{"formula": "Cu3Ge", "sg": "P63/mmc", "xc": "r2SCAN meta-GGA", "calculated electronic band gap [eV]": 0.00}
{"formula": "Ag2HgGeTe4", "sg": "I-42m", "xc": "r²SCAN+rVV10", "magnetic moment per atom [Bohr magnetons per atom]": 0.00}